tetragonal La₂ZnO₂ (space group I4/mmm, tetragonal) was studied in HISS, where its electronic density of states near the Fermi level (within about 0.4 eV) equals 0.345 states/eV per atom.
Within DFT (PBEsol), the (001) surface of NbMoSi (space group Pnma) (4.0 Å film) is found to have an electron work function of 4.46 eV.
Within DFT (PBEsol), the (110) surface plane of tetragonal Mg₃BN₃ (magnesium boron nitride) (space group P4/mmm, tetragonal) (10.9 Å thick) is found to have an electron affinity (EA) of 3.32 eV.
Within DFT (r2SCAN), a neutral Cs vacancy in Cs2GeAs2 (space group Ibam) (30-atom cell, from the pure elements) is found to have an energy of formation of 2.13 eV.
Within DFT (r2SCAN), cubic Cr₆GaGe (space group Pm3̄, cubic) is found to have an a-axis length of 4.550 Å.
Within DFT (r2SCAN), TiAu2Zn2 (space group Cmcm) is found to have an a-axis length of 4.222 Å, a unit-cell parameter b of 17.39 Å and a cell length c of 4.317 Å.
A neutral antimony vacancy (site 1 of 6) in triclinic In₅Ga₂AsSb₆ (space group P1, triclinic) (28-atom cell, chemical potentials of the pure elements) was studied in r2SCAN+D3(BJ)-ATM+SOC (remark: doubtful: it includes the strain energy of another functional's geometry), where its energy of formation equals 3.00 eV.
rhombohedral Zr₆Ti₁₂O (space group R3̄m, rhombohedral) was studied in hybrid DFT (HSE06), where its theoretical electronic band gap equals 0.00 eV.
Within SCAN+rVV10, monoclinic FeCo₆NiPd (space group Cm, monoclinic) is found to have a net spin moment of 1.67 Bohr magnetons per atom.
Within hybrid DFT (HSE06), monoclinic Y₆Mg₃ZnGa₂ (space group Cm, monoclinic) is found to have a V/N of 24.9 Å^3/atom.
rhombohedral Ru₂Pt₃ (space group R3̄m, rhombohedral) was studied in r2SCAN+SOC, where its V/N equals 14.6 Å^3/atom.
Within DFT (LDA), a sheet of FeRhSe2 (space group P-4m2) (1 layer) is found to have an electronic density of states near the Fermi level (within about 0.2 eV) of 0.430 states/eV per atom.
Within r2SCAN+rVV10, the (101) surface of Pt4NiAu (space group P4/mmm) (10.7 Å film) is found to have an electronic density of states near the Fermi level (within about 0.2 eV) of 0.850 states/eV per atom, a spin polarization near the Fermi level of -15.47 % and a maximum local spin moment of 1.244 μB.
Within DFT (PBEsol), CaMg4NbO6 (space group C2/m) is found to have a V/N of 10.4 Å^3/atom.
Within hybrid DFT (HSE06), monoclinic SrV₂O₆ (strontium metavanadate) (space group C2/m, monoclinic) (remark: doubtful: it includes the strain energy of another functional's geometry) is found to have a formation energy from the elements of -2.67 eV/atom.
Within PBEsol+DMFT, Cr substituting for Cd in zinc-blende CdS (space group F-43m) (1 in 16) is found to have a highest long-lived on-site d-electron moment in the paramagnetic (PM) phase of 3.868 μB and a maximum equal-time d-shell moment of 3.939 μB.
Within PET-OMat-S+D3(BJ) (machine-learned potential), monoclinic Ba₃Zn₂NiO₆ (space group C2, monoclinic) is found to have a modulus of rigidity (Hill average) of 31.01 GPa, a Young's modulus (Voigt–Reuss–Hill average) of 83.10 GPa, a highest Γ-point phonon frequency of the simulation cell of 605.6 cm^-1, an energy of mixing ΔE_mix (reference states: BaZnO₂ and BaNiO₂, both in space group P3121) of 1.970 meV per atom, a polycrystalline Poisson's ratio ν (Hill average) of 0.340 and a polycrystalline longitudinal sound velocity of 4.755 km s⁻¹.
Within r2SCAN+SOC, a neutral gallium vacancy (4-fold site) in trigonal Sr₂Au₃Ga₆ (space group P31m, trigonal) (33-atom host supercell) is found to have an electronic density of states near the Fermi level (within about 0.4 eV) of 0.408 states/eV per atom.
tetragonal Mn₂Ni₁₂InGa (space group I4/mmm, tetragonal) was studied in SevenNet-0 (machine-learned potential), where its modulus of rigidity (Hill average) equals 44.00 GPa, its Young's modulus (Voigt–Reuss–Hill average) equals 119.3 GPa, its highest Γ-point phonon frequency of the simulation cell equals 254.6 cm^-1, its energy of mixing ΔE_mix (reference states: MnNi₆Ga and MnNi₆In, both in space group P4/mmm) equals 2.637 meV per atom, its polycrystalline Poisson's ratio ν (Hill average) equals 0.356 and its polycrystalline longitudinal sound velocity equals 4.691 km s⁻¹.
Within hybrid DFT (HSE06), a selenium substitutional on sulfur in monoclinic Sc₄InS₂ (space group P2₁/m, monoclinic) (1 of 8 replaced) is found to have a ΔE_sub of 0.77 eV.
A freestanding sheet of orthorhombic TlCrO₂Cl₂ (space group Pmm2, orthorhombic) (2L) was studied in LDA+U, where its net spin moment equals 0.50 Bohr magnetons per atom.
Within DFT (LDA), a neutral zinc-on-scandium antisite defect in hexagonal Sc₃Co₂Zn₃ (space group P6̄2m, hexagonal) (24-atom cell, chemical potentials of the pure elements) (remark: doubtful: it includes the strain energy of another functional's geometry) is found to have an energy of formation of 1.53 eV.
Within DFT (PBEsol), La8Sb2SeS5 (space group Fmmm) is found to have an electronic density of states near the Fermi level (within about 0.4 eV) of 0.521 states/eV per atom and an energy of mixing ΔE_mix (reference states: La₄SbSe₃ and La₄SbS₃, both in space group Pmmm) of 10.19 meV per atom.
Within DFT (r2SCAN), a neutral lanthanum vacancy in tetragonal La₂CrIr₃P₄ (space group P4̄m2, tetragonal) (30-atom cell, chemical potentials of the pure elements) (remark: not the ground state) is found to have an energy of formation of 5.01 eV.
A palladium substitutional on tungsten in orthorhombic Ba₂WO₅ (space group Pnma, orthorhombic) (1 of 4 replaced) was studied in DFT (r2SCAN), where its total spin magnetic moment of the cell equals 2 μB and its maximum local spin moment equals 0.481 μB.
Within DFT (r2SCAN), the (110) surface plane of orthorhombic NbRh (space group Pmma, orthorhombic) (7.8 Å thick) is found to have an average nearest-neighbor distance of 2.602 Å, a film thickness (nucleus to nucleus) of 6.978 Å and a smallest interatomic separation of 2.522 Å.
Within MS-B86bl, a vanadium substitutional on strontium in orthorhombic SrHfO₃ (strontium hafnate) (space group Pnma, orthorhombic) (1 of 8 replaced) is found to have a total spin magnetic moment of the cell of 3 μB and a maximum local spin moment of 2.616 μB.
The (101) surface plane of tetragonal La₂Sb (space group P4/nmm, tetragonal) (8.2 Å thick) was studied in rev-vdW-DF2 (remark: doubtful: it includes the strain energy of another functional's geometry), where its γ_surf equals 1.06 J/m^2.
Within DFT (r2SCAN), monoclinic Pd₂Au₂Cu (space group C2/m, monoclinic) is found to have a V/N of 15.3 Å^3/atom.
rhombohedral LaAgSeTe (space group R3̄m, rhombohedral) was studied in mBEEF, where its hole conductivity effective mass (directional harmonic mean) equals 0.833 m₀.
The (010) surface plane of monoclinic La₃Ru₂Cu₄ (space group C2/m, monoclinic) (4.2 Å thick) was studied in hybrid DFT (HSE06), where its electron work function equals 3.09 eV.
Within DFT (r2SCAN), monoclinic Zn₂Hg₃Se₂Te₃ (space group Cm, monoclinic) is found to have a theoretical electronic band gap of 0.00 eV.